{"compound": "clean Ru(0001) surface", "system": "C atom (bonded to H, 2 C and Ru, and to Ru of the surface; one of 2 alike) of intact adsorbed (benzene)(1,3-cyclohexadiene)ruthenium, surface coverage 0.99 nm⁻²", "method": "r2SCAN ΔSCF on r2SCAN+rVV10 geometries", "remark": "not checked against measurements; partly dissociated, with a bond stretched by over 18%; at best metastable, as a reacted form is lower", "core-level C 1s binding-energy shift (relative to C bonded to H, 2 C and Ru in gaseous Ru(C6H6)(chd), 1.41, 1.42 and 2.21 Å from its heavy neighbours, after adding the adsorbate-free surface's work function) [eV]": -1.05, "initial-state part of the C 1s shift (relative to C bonded to H, 2 C and Ru in gaseous Ru(C6H6)(chd), 1.41, 1.42 and 2.21 Å from its heavy neighbours, after adding the adsorbate-free surface's work function) [eV]": 1.45, "final-state (screening) part of the C 1s shift (relative to C bonded to H, 2 C and Ru in gaseous Ru(C6H6)(chd), 1.41, 1.42 and 2.21 Å from its heavy neighbours, after adding the adsorbate-free surface's work function) [eV]": -2.50}